{"formula": "ordered Hf0.25Zr0.75O2", "sg": "P1, #1", "case": "neutral hafnium-on-zirconium antisite (Hf(Zr)) (site 3 of 3), 36-site supercell", "xc": "GGA-PBE", "mean outward displacement of first-shell atoms from the defect site [Å]": -0.009, "largest displacement of a host atom [Å]": 0.016}
{"formula": "cubic aluminum monophosphide", "case": "neutral phosphorus-on-aluminum antisite (P(Al)), 32-site supercell", "xc": "GGA-PBEsol", "mean outward displacement of first-shell atoms from the defect site [Å]": 0.022, "largest displacement of a host atom [Å]": 0.022}
{"formula": "TiPtSi2", "sg": "Pm, #6", "case": "neutral silicon vacancy (V(Si)) (site 1 of 8), 32-site supercell", "xc": "GGA-PBEsol", "mean outward displacement of first-shell atoms from the defect site [Å]": -0.017, "largest displacement of a host atom [Å]": 0.215}
{"formula": "PbSnTe2", "sg": "R-3m", "case": "neutral Sn-on-Pb antisite, 28-atom cell", "xc": "GGA-PBEsol", "mean outward displacement of first-shell atoms from the defect site [Å]": -0.051, "largest displacement of a host atom [Å]": 0.053}
{"formula": "BaSrGe2O6", "sg": "P4/mmm, #123", "case": "neutral germanium vacancy (V(Ge)), 40-site supercell", "xc": "GGA-PBEsol", "mean outward displacement of first-shell atoms from the defect site [Å]": 0.202, "largest displacement of a host atom [Å]": 0.290}
{"formula": "Ag3PO4", "sg": "P-43n", "case": "neutral P vacancy, 32-atom cell", "xc": "GGA-PBEsol", "mean outward displacement of first-shell atoms from the defect site [Å]": 0.411, "largest displacement of a host atom [Å]": 0.411}
{"formula": "Ga4Al3As7", "sg": "Cm", "case": "neutral Al-on-As antisite (site 3 of 7), 42-atom cell", "xc": "GGA-PBE", "mean outward displacement of first-shell atoms from the defect site [Å]": 0.045, "largest displacement of a host atom [Å]": 0.090}
{"formula": "monoclinic indium orthotantalate", "case": "neutral tantalum vacancy (V(Ta)), 24-site supercell", "xc": "GGA-PBE", "mean outward displacement of first-shell atoms from the defect site [Å]": 0.195, "largest displacement of a host atom [Å]": 0.351}
{"formula": "PbSnSTe", "sg": "R3m, #160", "case": "neutral tin-on-sulfur antisite (Sn(S)), 28-site supercell", "xc": "GGA-PBEsol", "mean outward displacement of first-shell atoms from the defect site [Å]": 0.091, "largest displacement of a host atom [Å]": 0.175}
{"formula": "ordered Mg0.8Zn0.2Se", "sg": "I4/m, #87", "case": "neutral zinc-on-magnesium antisite (Zn(Mg)), 30-site supercell", "xc": "GGA-PBE", "mean outward displacement of first-shell atoms from the defect site [Å]": -0.033, "largest displacement of a host atom [Å]": 0.065}
{"formula": "TiNbCo4", "sg": "F-43m", "case": "neutral Co-on-Nb antisite, 24-atom cell", "xc": "GGA-PBEsol", "mean outward displacement of first-shell atoms from the defect site [Å]": -0.053, "largest displacement of a host atom [Å]": 0.227}
{"formula": "B2CSe", "sg": "R3m, #160", "case": "neutral boron-on-carbon antisite (B(C)), 28-site supercell", "xc": "GGA-PBE", "mean outward displacement of first-shell atoms from the defect site [Å]": 0.027, "largest displacement of a host atom [Å]": 0.096}
{"formula": "ordered GaSe0.875S0.125", "sg": "P1, #1", "case": "neutral selenium vacancy (V(Se)) (site 6 of 7), 32-site supercell", "xc": "PBE+D3(BJ)", "mean outward displacement of first-shell atoms from the defect site [Å]": -0.208, "largest displacement of a host atom [Å]": 0.221}
{"formula": "ordered AlP0.6As0.4", "sg": "I-4m2, #119", "case": "neutral arsenic vacancy (V(As)), 50-site supercell", "xc": "r²SCAN", "mean outward displacement of first-shell atoms from the defect site [Å]": -0.269, "largest displacement of a host atom [Å]": 0.379}
{"formula": "IrCoCu2Al4", "sg": "Cmm2", "case": "neutral Ir vacancy, 32-atom cell", "xc": "GGA-PBEsol", "mean outward displacement of first-shell atoms from the defect site [Å]": -0.022, "largest displacement of a host atom [Å]": 0.095}
{"formula": "HfPtSi", "sg": "Pnma, #62", "case": "neutral silicon vacancy (V(Si)), 24-site supercell", "xc": "GGA-PBEsol", "mean outward displacement of first-shell atoms from the defect site [Å]": -0.071, "largest displacement of a host atom [Å]": 0.159}
{"formula": "Ba3HfTi2O9", "sg": "Pmm2, #25", "case": "neutral oxygen vacancy (V(O)) (site 3 of 6), 30-site supercell", "xc": "GGA-PBE", "mean outward displacement of first-shell atoms from the defect site [Å]": 0.312, "largest displacement of a host atom [Å]": 0.312}
{"formula": "CoNiSi4", "sg": "R-3m, #166", "case": "neutral nickel vacancy (V(Ni)), 24-site supercell", "xc": "GGA-PBEsol", "mean outward displacement of first-shell atoms from the defect site [Å]": -0.063, "largest displacement of a host atom [Å]": 0.083}
{"formula": "Hf3SSe5", "sg": "P3m1", "case": "neutral Se vacancy (site 4 of 5), 36-atom cell", "xc": "r2SCAN+D3(BJ)", "mean outward displacement of first-shell atoms from the defect site [Å]": 0.057, "largest displacement of a host atom [Å]": 0.057}
{"formula": "Mg7Al", "sg": "P-6m2, #187", "case": "neutral aluminum vacancy (V(Al)), 48-site supercell", "xc": "GGA-PBEsol", "mean outward displacement of first-shell atoms from the defect site [Å]": 0.004, "largest displacement of a host atom [Å]": 0.027}
{"formula": "In2Ga4PAs5", "sg": "Pmm2, #25", "case": "neutral arsenic vacancy (V(As)) (site 1 of 3), 24-site supercell", "xc": "GGA-PBEsol", "mean outward displacement of first-shell atoms from the defect site [Å]": -0.191, "largest displacement of a host atom [Å]": 0.950}
{"formula": "RhAl2", "sg": "P4/mmm, #123", "case": "neutral rhodium vacancy (V(Rh)), 24-site supercell", "xc": "r²SCAN", "mean outward displacement of first-shell atoms from the defect site [Å]": -0.027, "largest displacement of a host atom [Å]": 0.085}
{"formula": "Si2CGe", "sg": "P3m1, #156", "case": "neutral silicon-on-carbon antisite (Si(C)) (site 2 of 2), 32-site supercell", "xc": "GGA-PBE", "mean outward displacement of first-shell atoms from the defect site [Å]": 0.263, "largest displacement of a host atom [Å]": 0.449}
{"formula": "InAl2P2As", "sg": "Imm2", "case": "neutral As vacancy, 30-atom cell", "xc": "GGA-PBEsol", "mean outward displacement of first-shell atoms from the defect site [Å]": -0.225, "largest displacement of a host atom [Å]": 0.541}
{"formula": "cristobalite-like boron orthophosphate", "case": "neutral phosphorus vacancy (V(P)), 30-site supercell", "xc": "r²SCAN", "remark": "doubtful: the result may have an error that comes from the set-up or the analysis", "mean outward displacement of first-shell atoms from the defect site [Å]": -0.233}
{"formula": "ordered Ge0.875Si0.125", "sg": "R3, #146", "case": "neutral germanium vacancy (V(Ge)) (site 2 of 3), 32-site supercell", "xc": "LDA", "mean outward displacement of first-shell atoms from the defect site [Å]": -0.421, "largest displacement of a host atom [Å]": 0.964}
{"formula": "K2Ga3", "sg": "I4/mmm, #139", "case": "neutral potassium vacancy (V(K)) (16-fold site), 30-site supercell", "xc": "r²SCAN", "mean outward displacement of first-shell atoms from the defect site [Å]": -0.096, "largest displacement of a host atom [Å]": 0.539}
{"formula": "Ti2MoAl", "sg": "Fm-3m, #225", "case": "neutral aluminum vacancy (V(Al)), 32-site supercell", "xc": "GGA-PBEsol", "mean outward displacement of first-shell atoms from the defect site [Å]": -0.129, "largest displacement of a host atom [Å]": 0.129}
{"formula": "ordered Mg0.5Zn0.5O", "sg": "R-3m, #166", "case": "neutral magnesium vacancy (V(Mg)), 28-site supercell", "xc": "GGA-PBEsol", "mean outward displacement of first-shell atoms from the defect site [Å]": 0.178, "largest displacement of a host atom [Å]": 0.181}
{"formula": "ordered Si0.5Sn0.5", "sg": "Cm, #8", "case": "neutral silicon-on-tin antisite (Si(Sn)) (site 3 of 5), 30-site supercell", "xc": "GGA-PBEsol", "mean outward displacement of first-shell atoms from the defect site [Å]": -0.180, "largest displacement of a host atom [Å]": 0.218}
{"formula": "MoSeTe", "sg": "P63mc", "case": "neutral Mo-on-Te antisite, 24-atom cell", "xc": "rev-vdW-DF2", "mean outward displacement of first-shell atoms from the defect site [Å]": -0.113, "largest displacement of a host atom [Å]": 0.129}
{"formula": "W2Mo2S7Se", "sg": "Pm, #6", "case": "neutral selenium-on-sulfur antisite (Se(S)) (site 6 of 7), 24-site supercell", "xc": "PBE+D3(BJ)", "mean outward displacement of first-shell atoms from the defect site [Å]": 0.028, "largest displacement of a host atom [Å]": 0.031}